First-principles data

With r2SCAN+rVV10, we obtain for monoclinic S5I2O18 (space group C2/c) a computed minimum direct band gap with spin-orbit coupling of 3.26 eV.